{"formula": "monoclinic Lu2B4O9", "sg": "C2", "xc": "r2SCAN", "formation energy [eV per atom]": -3.0}
{"formula": "Fe2AlSb", "sg": "P-3m1", "xc": "r2SCAN+rVV10", "formation energy [eV per atom]": -0.1}
{"formula": "YNb2O6", "sg": "Pnma", "xc": "r2SCAN", "formation energy [eV per atom]": -3.2}
{"formula": "orthorhombic SrCdGa4O8", "sg": "Imm2", "xc": "r2SCAN", "formation energy [eV per atom]": -2.1}
{"formula": "hexagonal MgMoCo", "sg": "P63/mmc", "xc": "r2SCAN", "formation energy [eV per atom]": 0.3}
{"formula": "FePdPt9Cr2Te20", "sg": "P3m1", "xc": "r2SCAN", "formation energy [eV per atom]": -0.4}
{"formula": "tetragonal molybdenum monocarbide", "sg": "P42mc", "xc": "r2SCAN", "formation energy [eV per atom]": -0.1, "experiment": "MoC (phase not stated): formation enthalpy = -2 kcal/mol, or -0.0434 eV/atom (298 K)"}
{"formula": "LiCoGe", "sg": "P4/nmm", "xc": "r2SCAN", "formation energy [eV per atom]": -0.2}